## NaLa₂TaS₅O [P1]
r²SCAN results
average distance from S to the nearest atom: 2.464 Å

## La₄Ga₄O₄Se₃S₅ [Pm]
r²SCAN results
average distance from S to the nearest atom: 2.240 Å
average distance from Se to the nearest atom: 2.345 Å

## Cs₄H₄Se₃S [Cm]
r²SCAN results
average distance from S to the nearest atom: 1.345 Å
average distance from Se to the nearest atom: 1.468 Å

## Ba₃SiSe₂S₂O [Cm]
r²SCAN results
average distance from S to the nearest atom: 2.123 Å
average distance from Se to the nearest atom: 2.766 Å

## ordered Zr₀.₅Ti₀.₅SeS₂ [Pm]
r²SCAN+D3(BJ) results
average distance from S to the nearest atom: 2.205 Å
average distance from Se to the nearest atom: 2.451 Å

## Lu₂Nb₂S₃O₅ [P1]
r²SCAN results
average distance from S to the nearest atom: 2.414 Å

## ordered BaSe₂.₅S₀.₅ [C2]
r²SCAN results
average distance from S to the nearest atom: 2.238 Å
average distance from Se to the nearest atom: 2.318 Å